intermetallic CoFe [Amm2, No. 38], -0.5% uniaxial strain parallel to [001] by PBE -> theoretical band-gap energy 0.00 eV [measured: unstrained CoFe (phase not stated): band gap = 0 eV (metallic, no gap)]
Ge3Si [P-6m2, No. 187], -1% uniaxial strain parallel to [0001] by PBE0 -> theoretical band-gap energy 1.32 eV
Pb2ZrTiO6 [P4/mmm] by PBEsol (remark: doubtful: it includes the strain energy of another functional's geometry) -> E_f -2.40 eV per atom
hafnium titanium nitride (HfTiN2) [C2, No. 5] by MS2 -> D(E) averaged from about 0.4 eV below to about 0.4 eV above EF 0.375 states/eV per atom
CsCl-type MgPd [Pm-3m, No. 221] by PBE (remark: doubtful) -> average electron speed at the Fermi level 7.895 10⁵ m/s
R8 Ge by PBE -> D(E) averaged from about 0.2 eV below to about 0.2 eV above EF 0.130 states/eV per atom
PdNiGeSi [Pm, No. 6], (001) biaxial strain, ε = +1.5% by PBE -> volume 14.6 Å³ per atom
magnesium zinc oxide (MgZnO2) [R3m, No. 160], (0001) biaxial strain, ε = +1.2% by r²SCAN -> E_strained − E_unstrained 2.794 meV per atom, average in-plane stress (σxx + σyy)/2 (tensile > 0) 3.125 GPa